Crystal & Space group & System & Theory & Remark & Work function [eV] \\
\hline
YHfPt4Ga2 & P-6m2 & (11-20) surface, 10.7 Å film & r²SCAN+SOC & - & 4.33 \\
Co2AlSi & P4/mmm & (110) surface, 3.8 Å film & HSE06 & doubtful & 4.31 \\
La2Pd6P & R-3m & (0001) surface, 17.0 Å film & optB88-vdW & - & 4.37 \\
CaCu$_{9}$Cd$_{2}$ & - & (100) slab, about 8 Å thick, with Hg for the outermost Cd & SG4 & - & 4.39 \\
ScInAl & - & (11$\bar{2}$0) slab, about 14 Å thick, with Mg for the outermost Al & HSE06 & - & 4.16 \\
Ca$_{8}$Mg$_{2}$Rh & - & (001) slab, about 13 Å thick (on the ordered crystal's own axes), with Sr for the outermost Ca & HSE06 & - & 2.69 \\
Hf$_{2}$CrN$_{3}$ & Immm & (001) facet, 4.6 Å film & HSE06 & - & 3.51 \\
MgLa$_{3}$Zn$_{4}$ & R$\bar{3}$m & (10$\bar{1}$0) facet, 7.3 Å film & MS1 & - & 2.98 \\
Ti$_{2}$Au$_{3}$ & P4/nmm & (100) facet, 8.4 Å film & PBEsol & - & 4.19 \\
Au$_{8}$Ga$_{3}$Sn$_{2}$ & C2/m & (100) facet, 13.4 Å film & r2SCAN & - & 4.52 \\
LaPtGa3 & I4mm & (100) surface, 4.3 Å film & PBEsol & - & 4.19 \\
Fe$_{3}$Co$_{2}$ & P4/mmm & (101) facet, 11.0 Å film & GAM & - & 3.86 \\
RuTlOCl$_{4}$ & - & 2D form & HISS & - & 7.34 \\
MgInSnBi & P4mm & (110) facet, 9.7 Å film & r²SCAN+SOC & doubtful: the cells may differ in a second way, such as a distortion that only some of them made, so their differences needn't come from the stated change & 4.09 \\
LaNiSiN & P4/nmm & (100) facet, 3.8 Å film & PBEsol & - & 3.07 \\
Ca$_{5}$Ag$_{4}$Zn & - & (101) slab, about 7 Å thick ({510} on the underlying cubic axes), with Li for the outermost Ag & r2SCAN & - & 2.80 \\